Simulation summary

When the aqueous-phase scission of the Si-C linkage by F⁻ in the SiF₃-CH₃ cluster representing a low-κ organosilicate dielectric (2 further explicit waters, etchant at 1 mol/L, associative path) is calculated with ωB97M-V/C-PCM//B3LYP-D4 (remark: this method missed its lab check), the free energy of activation ΔG_act (25 °C, max. rise from reactants or any prior minimum) is 128.1 kJ/mol and the common logarithm of the transition-state theory (TST) rate per bond per second in 1 molar etchant at 25 °C is -9.6. When CH₃Cl/Ni(111) is calculated with optB88-vdW//rev-vdW-DF2 (remark: the same calculation in rev-vdW-DF2 missed its lab check), the surface binding energy of the adsorbate, E_b (negative if bound) is -0.53 eV and the E_form (ref. CH₄(g), HCl(g), H₂(g)) is 0.30 eV.